Simulation summary

When Ti4FeNi(110) (space group P4/mmm, tetragonal) (film thickness 8.4 Å) is calculated with r²SCAN, the work function is 4.1 eV. When the (001) surface of MgTbNi (space group Cmcm) (5.9 Å film) is calculated with GGA-PBEsol, the work function is 3.4 eV. When PdZrAs2 (space group P4/nmm, tetragonal) is calculated with PET-OMat-S (machine-learned potential), the formation energy is -0.7 eV/atom. When an ultrathin sheet of Sn3O4 (tritin tetroxide) (space group P21/c, monoclinic) (1-layer) is calculated with rev-vdW-DF2, the cleavage energy is 0.3 J/m2. When a (11-20) film of KZnP (about 10 Å thick (on the ordered crystal's own axes), with Na for the outermost K) is calculated with GGA-PBEsol, the ionization energy is 3.8 eV. We ran optPBE-vdW on Co2Pd (space group P-62m, hexagonal) and found that its net magnetic moment is 1.3 μB/atom. When PtAu3(11-20) (space group P-6m2, hexagonal) (film thickness 4.2 Å) is calculated with GGA-PBEsol (remark: doubtful), the density of states within about 0.2 eV of the Fermi level is 0.648 states/eV per atom. When neutral S_{As} in a sheet of MnAsS4 (36-atom simulation cell) is calculated with HSE, the work function is 5.7 eV. When a neutral Sc vacancy (site 3 of 3) in Y4Sc3InN8 (space group R3m) (48-atom cell) is calculated with r²SCAN+rVV10 (remark: doubtful: the moment doesn't fit the electron count, so bands are partly filled on this k-mesh), the net spin moment of the cell is 2.625 μB and the largest spin moment on one atom is 0.343 μB. We ran MGGAC on neutral V_{K} in β1-K2ThF6 (27-atom simulation cell) and found that its net spin moment of the cell is 1.013 μB and its largest spin moment on one atom is 0.162 μB. When SrCa2Te3 (space group Immm, orthorhombic) is calculated with HSE12+SOC, the computed band gap is 2.3 eV. When an ultrathin sheet of Bi2Sb2S3Te3 (space group P2/m, monoclinic) (1-layer) is calculated with HSE06+D3, the computed band gap is 0.5 eV. We ran HSE on the (100) surface of Fe2Pd8Ag (space group C2/m) (19.8 Å film) (remark: doubtful: the result may have an error that comes from the set-up or the analysis) and found that its largest spin moment on one atom is 3.823 μB. When neutral Ti_{i} in ScZrTi2P2 (space group I4mm, tetragonal) (30-atom simulation cell) is calculated with r²SCAN, the density of states within about 0.4 eV of the Fermi level is 0.721 states/eV per atom. When the (010) surface of VNbO4 (space group C2/c) (10.0 Å film) is calculated with GGA-PBEsol, the work function is 5.3 eV. When MnAlSi(001) (space group P4/nmm, tetragonal) (film thickness 22.8 Å) is calculated with r²SCAN, the net magnetic moment is 0.7 μB/atom.